{"formula": "monolayer of MoS2, then modified (S replaced by O: 8.6 per nm²)", "case": "recoil ejection of MoO from the surface, kick along the outward normal to the group MoO as a whole with ligands that it shared with its neighbours, which has 3 Mo-S, 2 Mo-O and 2 O-Mo bonds to the surface and whose Mo lies 1.63 Å below the highest atom, 1.40 nm² cell at 0 K, one trajectory after a recoil of 18.8 eV", "xc": "r2SCAN molecular dynamics", "magnetic moment within the MoO's atomic spheres (at 9.37 fs) [μB]": 0.00, "magnetic moment within the MoO's atomic spheres (at 19.89 fs) [μB]": 1.29, "magnetic moment within the MoO's atomic spheres (at 30.86 fs) [μB]": 1.41, "magnetic moment within the MoO's atomic spheres (at 42.6 fs) [μB]": 1.85, "magnetic moment within the MoO's atomic spheres (at 55.1 fs) [μB]": 2.13, "magnetic moment within the MoO's atomic spheres (at 68.93 fs) [μB]": 1.85}